First-principles data

DFT (PBEsol) gives Ru substituting for Co in CoPtNi2Al2 (P4mm) (1 in 4) a substitution energy of 0.25 eV.
MS1 gives Nb<sub>2</sub>TiGe<sub>2</sub> (P4/mbm, tetragonal) (remark: doubtful: it includes the strain energy of another functional's geometry) an energy of formation of -0.64 eV/atom.
rMS-RPBEl predicts that MnCuO<sub>2</sub> (I4<sub>1</sub>22, tetragonal) (remark: doubtful: it includes the strain energy of another functional's geometry) has an energy of mixing from CuO and MnO in the P42/mmc structure of -86.53 meV/atom.
DFT (PBEsol) predicts that a neutral Ta vacancy (11-fold site) in Ta<sub>5</sub>Al<sub>3</sub> (Fmmm, orthorhombic) (32-atom supercell) has a density of states within about 0.4 eV of the Fermi level of 0.564 states/eV per atom.
PET-OMAD-S (machine-learned potential) predicts that CdBe2Se2S (Cc) has a shear modulus (Hill average) of 35.73 GPa, a Young's modulus (Hill average) of 91.50 GPa, a highest zone-centre vibration of the computed cell of 532.6 cm⁻¹, an energy of mixing from CdBe2S3 and CdBe2Se3 in the Cc structure of 4.787 meV/atom, a Poisson's ratio (Hill average) of 0.281 and a longitudinal speed of sound in a polycrystal of 4.999 km/s.
SCAN+rVV10 predicts that Cd substituting for Sb in Ti10Al3Sb3 (P-62m) (1 in 6) has a density of states within about 0.4 eV of the Fermi level of 0.821 states/eV per atom.
DFT-LDA gives O-site C (site 4 of 5) in monoclinic indium vanadate (C2/m, monoclinic) (1 of 16 replaced) a net spin moment of the cell of 2 μB.
r2SCAN meta-GGA predicts that Se-site As (site 4 of 7) in ordered Hf<sub>0.4</sub>Zr<sub>0.6</sub>Se<sub>1.4</sub>Te<sub>0.6</sub> (P1, triclinic) (1 of 14 replaced) (remark: doubtful: it includes the strain energy of another functional's geometry) has a substitution energy of 1.87 eV.
r2SCAN+SOC gives the SrCu<sub>2</sub>As<sub>2</sub> (100) surface (P4/nmm, tetragonal) (slab thickness = 8.5 Å) (remark: doubtful: it includes the strain energy of another functional's geometry) a surface energy of 0.80 J/m2.
BEEF-vdW predicts that the σ-nickel pyrophosphate (010) surface (slab thickness = 9.8 Å) (remark: not the ground state) has a net moment of 0.36 μB/atom.
DFT-LDA gives Cd-site vanadium (next to 4 Te) in ordered Cd<sub>0.6</sub>Hg<sub>0.4</sub>Se<sub>0.4</sub>Te<sub>0.6</sub> (Cm, monoclinic) (1 of 9 replaced) (remark: doubtful: the moment doesn't fit the electron count, so bands are partly filled on this k-mesh) a net spin moment of the cell of 2.75 μB and a largest spin moment on one atom of 2.839 μB.
DFT (PBEsol) predicts that LaMnRuP2 (I-4m2) has a density of states within about 0.2 eV of the Fermi level of 0.605 states/eV per atom, a shear modulus (Hill average) of 78.31 GPa, a Young's modulus (Hill average) of 193.8 GPa, an elastic constant C11 of 286.4 GPa, an elastic constant C12 of 113.2 GPa and an elastic constant C13 of 86.75 GPa.